- Sr₈SiGe₃O₁₆ (P1, #1): HSE06 hybrid DFT formation energy -2.76 eV per atom
- NiSi (Pmmn), Bi substituting for Si, 1 in 16: HSE06 hybrid DFT substitution energy 3.54 eV
- Nb₃Si₂ (P4/mbm, #127), Sb atom occupying a Si lattice site, site fraction 1/12: TM density of states within about 0.4 eV of the Fermi level 0.604 states/eV per atom
- face-centered cubic Pd, substitutional Ge, site fraction 1/27: GGA-PBEsol density of states within about 0.4 eV of the Fermi level 1.487 states/eV per atom
- GaInNb₄C₂ (P6̄m2, #187), neutral vacancy on the In sublattice, supercell of 32 atoms: r2SCAN meta-GGA density of states within about 0.4 eV of the Fermi level 0.440 states/eV per atom
- Al₅GaAs₄Sb₂ (P2, #3), Be atom occupying an Al lattice site (site 1 of 3), site fraction 1/10: GGA-PBEsol calculated widest gap near the Fermi level 0.661 eV, calculated gap between filled and empty levels 0.000 eV
- HgEu (Pm3̄m, #221): GGA-PBEsol lattice constant a 3.797 Å [expt.: a = 3.88 Å (CsCl type, 298 K)]
- WSi₂O₆ (001) surface (C2/c, #15), thickness t = 4.8 Å: HSE06 hybrid DFT calculated smallest direct gap 1.170 eV
- Fe3C-type Pt₃Si, Ge atom occupying a Si lattice site, site fraction 1/8: r²SCAN+rVV10+SOC (remark: doubtful: it includes the strain energy of another functional's geometry) substitution energy 0.99 eV
- TlY₂RbS₄ (P6̄m2, #187): HSE06 hybrid DFT lattice constant a 4.037 Å, lattice constant c 15.18 Å, density 4.619 g/cm³, mean distance to the nearest neighbour 2.891 Å, shortest distance between two atoms 2.757 Å
- AlFe₂ (0001) surface (P3̄m1, #164), thickness t = 5.1 Å: r2SCAN meta-GGA surface energy 2.48 J/m²
- Si₅GeSn₄ (C2, #5), Ga atom occupying a Si lattice site (site 5 of 5), site fraction 1/15: r²SCAN+SOC (remark: doubtful: it includes the strain energy of another functional's geometry) substitution energy -0.07 eV